Calculated properties

one-shot HSE06 on r2SCAN+rVV10 orbitals and geometries gives a free-standing (112) slab of tetragonal (P42/nmc) HfO2 with 8 cation layers (orientation given for a 3.6 × 3.6 × 5.2 Å bulk cell, top and bottom each with 3 × (O exchanged for 2 F) per 36 Å²) (remark: not checked against measurements; it may have no barrier to the lower form; only metastable; the k-mesh can miss a band edge) a bulk-based electron affinity of the surface with the higher vacuum level of 4.47 eV and an electron affinity from the bulk CBM at the surface with the lower vacuum level of 4.42 eV.

HSE06 on r2SCAN+rVV10 geometries gives an unsupported 2-cation-layer Hf0.5Zr0.5O2 (001) slab cleaved from the monoclinic P21/c phase (Hf/Zr/Hf/Zr plane sequence, 2 O replaced per side per 27 Å² cell, with 2 F for every O removed) (remark: not checked against measurements; the k-mesh can miss a band edge) an electron affinity E_ea of the termination with the higher vacuum energy of 4.05 eV and an E_vac − E_CBM on the side where the vacuum level is lower of 4.00 eV.

one-shot HSE06 on r2SCAN+rVV10 orbitals and geometries predicts that a free-standing brookite TiO2(210) slab with 4 cation layers (Miller indices referred to a 9.2 × 5.4 × 5.1 Å cell, 4 H2O adsorbed per 73 Å² surface cell on each side) (remark: not checked against measurements; sensitive to the arrangement of H; one-shot gaps come out too wide in this compound; the k-mesh can miss a band edge) has an electron affinity E_ea of the termination with the higher vacuum energy of 3.80 eV, an E_vac − E_CBM on the side where the vacuum level is lower of 3.43 eV and a calculated bandgap (counting any surface states) of 4.27 eV.

one-shot HSE06 on r2SCAN+rVV10 orbitals and geometries gives a free-standing fluorite (Fm-3m) CeO2(111) slab with 6 cation layers (bare 1×2 supercell of 102 Å² with 2 Y substituting for Ce and 1 O vacancy, dopants in cation layer 2 from the surface) (remark: not checked against measurements; one-shot gaps come out too wide in this compound; the k-mesh can miss a band edge) an electron affinity χ on the dopant side of 2.46 eV, an electron affinity E_ea of the film face away from the dopants of 2.90 eV and a calculated bandgap (counting any surface states) of 4.28 eV.

r2SCAN+rVV10 gives a free-standing GeO2(101) thin film (rutile, P42/mnm, 10 cation layers) (without adsorbed species) (remark: not checked against measurements; the k-mesh can miss a band edge) an electron affinity from the bulk CBM, averaged over both surfaces of 5.29 eV.

one-shot HSE06 on r2SCAN+rVV10 orbitals and geometries gives a free-standing TiO2(110) thin film (rutile, P42/mnm, 6 cation layers) (Sr-doped on Ti sites in a 2×1 cell, 1 Sr and 1 O vacancy per 38 Å² cell, bare, dopants in the outermost cation layer) (remark: not checked against measurements; one-shot gaps come out too wide in this compound; the k-mesh can miss a band edge) an electron affinity χ on the dopant side of 3.32 eV, an electron affinity E_ea of the film face away from the dopants of 4.47 eV and a calculated bandgap (counting any surface states) of 3.86 eV.

r2SCAN+rVV10 predicts that a free-standing (0001) film of 10 cation layers cut from wurtzite (P63mc) GaN (2×2 cell, with 3 × (OH⁻ added on the positive face and H⁺ added on the negative face) per 35 Å² cell) (remark: not checked against measurements; sensitive to the arrangement of H; the k-mesh can miss a band edge) has an E_vac − E_CBM(bulk) at the positive polar face of 3.04 eV.

r2SCAN+rVV10 gives a free-standing (11-20)-cut membrane of corundum-structured Ga2O3 (R-3c) comprising 4 cationic layers (orientation given in the axes of a 5.0 × 5.0 × 13.4 Å cell, both faces clean) (remark: not checked against measurements; the k-mesh can miss a band edge) an electron affinity from the bulk CBM, averaged over both surfaces of 4.87 eV.